Computed values

With r²SCAN, we obtain for the 197Au Mössbauer spectrum of MoAuAl2 in P4/mmm a nuclear quadrupole splitting of Au of 3.96 mm/s, a principal EFG component V_zz at the Au site of 37.4 ×10²¹ V/m² and an Au quadrupolar asymmetry parameter η_Q of 0.00. Calculations on Ba5Sn2Bi in I4/mcm with r²SCAN yield an E_hull of 1 meV/atom, a cohesion energy of 3.28 eV/atom, a mass per unit volume of 5.36 g/cm^3 and a SOC-corrected formation energy of -0.901 eV/atom. Calculations on RhPtAl in Pnma with r²SCAN yield a principal EFG component V_zz at the Pt site of 7.77 ×10²¹ V/m² and a Pt quadrupolar asymmetry parameter η_Q of 0.55. With r²SCAN, we obtain for YAuZn3 in P21/m a principal EFG component V_zz at the Au site of 11.7 ×10²¹ V/m², an Au quadrupolar asymmetry parameter η_Q of 0.80, a magnitude of e²qQ/h at the Au site of 154 MHz and a highest ν_NQR(Au) of 85.1 MHz. With r²SCAN with HSE06 band edges, we obtain for Pb on Bi's site in Bi3(TeO6)(BO3) in P63 (in the growth that favours it most) (remark: further charges may be stable) an E_f(q = +1, E_F = E_VBM) of -0.11 eV. With r²SCAN, we obtain for DyPt4In in F-43m a principal EFG component V_zz at the Pt site of -31.2 ×10²¹ V/m² and a Pt quadrupolar asymmetry parameter η_Q of 0.00. With r²SCAN+rVV10, we obtain for Ba4AuSbI2 in P2/m a theoretical band gap including spin-orbit coupling of 0.00 eV. With r²SCAN, we obtain for CsPt(SO4)2 in P-1 a vibrational Helmholtz free energy at 50 K of 86 meV/atom, a vibrational Helmholtz free energy at 100 K of 83 meV/atom, a vibrational Helmholtz free energy at 200 K of 70 meV/atom, a vibrational Helmholtz free energy at 298 K of 51 meV/atom, a vibrational Helmholtz free energy at 600 K of -40 meV/atom and a vibrational Helmholtz free energy at 1000 K of -212 meV/atom. With r²SCAN, we obtain for the 193Ir Mössbauer parameters of La8CoIrAu2 in P2/m a nuclear quadrupole splitting of Ir of 6.79 mm/s, a principal EFG component V_zz at the Ir site of 42.2 ×10²¹ V/m² and an Ir quadrupolar asymmetry parameter η_Q of 0.51. Calculations on SnGeS3 in P21/c with r²SCAN with spin–orbit coupling yield an intrinsic S at 900 K of 156 μV/K. With r²SCAN with spin–orbit coupling, we obtain for Zr2CrNi9 in P4/mmm a MAE density of -0.52 MJ/m³ and a magneto-crystalline anisotropy energy E_MCA of -0.47 meV per magnetic atom. With r²SCAN+rVV10, we obtain for monolayer h-BN on Rh(110) a sheet-induced vacuum level shift of -0.954 eV. Calculations on W5RuIr6 in Immm with r²SCAN yield a Ru quadrupolar asymmetry parameter η_Q of 0.33. With r²SCAN, we obtain for HfZrAu2Ge4 in P4mm a principal EFG component V_zz at the Au site of 6.74 ×10²¹ V/m², an Au quadrupolar asymmetry parameter η_Q of 0.01, a magnitude of e²qQ/h at the Au site of 89.2 MHz and a highest ν_NQR(Au) of 44.6 MHz. Calculations on a Na antisite on the Hf site in NaHf2(AsO4)3 in R-3c (in the growth that favours it most) with r²SCAN with HSE06 band edges yield an E_form (E_F at midgap) of 2.94 eV. Calculations on Rb2KHg3F12 in P-1 with r²SCAN yield a volume of 19.1 A^3/atom. Calculations on GaSe on BiTeBr with r²SCAN+rVV10 with HSE06 band edges yield a conduction-band edge of GaSe above that of BiTeBr of 2.306 eV. With r²SCAN shifted to the HSE06 gap, we obtain for BaAuPuS3 in Cmcm a theoretical energy difference ΔE (absorption onset minus band gap) of 0.40 eV, an E_onset (direct absorption, α = 10/μm) of 2.51 eV, an absorption coefficient at 589 nm from direct transitions of 0.30 per μm and an ideal solar cell efficiency for a 0.5 μm thick absorber with direct absorption only of 15.8 %. With r²SCAN, we obtain for Mo–Ta amorphous alloy (58 at.% Mo and 42 at.% Ta) (remark: a learned potential made the glass) a Young's modulus (Y) of 129.671 GPa. With HSE, we obtain for the H-vacancy pair (H_i–V_O) in rhombohedral lanthanum aluminium oxide in R-3c (remark: the atom fills the vacancy; shallow levels aren't counted) a lower limit of the stable charge-state range of 1 e. Calculations on interstitial Si in bixbyite In2O3 in Ia-3 (in the growth that favours it most) with r²SCAN with HSE06 band edges (remark: further charges may be stable) yield an E_f(q = +4, E_F = E_VBM) of -6.61 eV. Calculations on Ni8Ru in I4/mmm with r²SCAN with spin–orbit coupling yield a MAE density of 0.34 MJ/m³, a magneto-crystalline anisotropy energy E_MCA of 0.023 meV per magnetic atom, a magnetocrystalline anisotropy field μ₀H_A of 0.93 T, a magnetic hardness parameter κ of 0.71 and a theoretical limit of the magnetic energy product (BH)_max of 171 kJ/m³. With r²SCAN+rVV10, we obtain for CsAgHgTe2 in C2/m a principal EFG component V_zz at the Hg site of 29.9 ×10²¹ V/m², a Hg quadrupolar asymmetry parameter η_Q of 0.38, a magnitude of e²qQ/h at the Hg site of 280 MHz and a highest ν_NQR(Hg) of 143 MHz. Calculations on interstitial Ba in Ba2Nb2O7 in Cmc21 (in the growth that favours it most) with r²SCAN with HSE06 band edges yield an E_f(q = +2, E_F = E_VBM) of -3.96 eV, an E_f(q = +1, E_F = E_VBM) of -0.01 eV and an E_f(q = 0, E_F = E_VBM) of 3.97 eV. With r²SCAN, we obtain for Sc4Co3Pt in Pmmm a principal EFG component V_zz at the Pt site of 16.2 ×10²¹ V/m² and a Pt quadrupolar asymmetry parameter η_Q of 0.20. With r²SCAN+U+rVV10 shifted to the HSE06 gap, we obtain for GaCrF3 in P-1 an optical constant n at 589 nm of 3.21 and a Δn(589 nm) of 3.912. With r²SCAN, we obtain for the neutral Y vacancy in YMgPd in P-62m (Y-rich) (remark: ends as Mg on Y's site beside a vacancy of Mg) a defect formation energy of 2.15 eV. Calculations on O-site N in Sc3GaO6 in R-3 (site 18f at 0.03 0.21 0.4, in the growth that favours it most) with r²SCAN with HSE06 band edges yield an E_f(q = +2, E_F = E_VBM) of -0.31 eV. With GW (G₀W₀@r²SCAN), we obtain for Ag2MgGeTe4 in I-42m a theoretical E_gap of 0.96 eV. Calculations on Ti5Fe4Ni in P4/mmm with r²SCAN with spin–orbit coupling yield a MAE density of -0.070 MJ/m³ and a magneto-crystalline anisotropy energy E_MCA of -0.014 meV per magnetic atom. Calculations on alpha-barium metaborate (at 300 K) with r²SCAN yield an a-axis lattice thermal conductivity of a single 100 nm grain of 1.4 W/m-K, a κ_L along b in a single 100 nm grain of 1.4 W/m-K and a grain-interior phonon thermal conductivity parallel to c at 100 nm grain size of 1.2 W/m-K. With r²SCAN+rVV10, we obtain for I4/mmm La2O2Te(102) on P-43m Cu3NbSe4(100) an interfacial work of separation of 0.69 J/m² and an interface dipole Δ of -1.46 eV.